formula  symmetry  functional  mean distance from the Ta site to its 12 nearest neighbours [Å]
Zn<sub>3</sub>Ni<sub>2</sub>Ta<sub>2</sub>  C2/m, #12  r²SCAN  2.798